* amorphous InGaZnO₄, Zn atom (bonded to 6 O; to 4 O without the defect; 3.64 Å from the defect) at interstitial H (charge -1; as H on metal; nearest metals In at 1.8 Å, In at 1.9 Å, Ga at 3.1 Å, Ga at 3.2 Å and Zn at 3.4 Å): HSE06 on r²SCAN geometries (remark: such values missed their lab check; a learned potential made the glass; usually not the lowest form at this charge; includes a lasting rearrangement of the glass) ⁶⁷Zn quadrupole coupling constant (C_Q) -12.3 MHz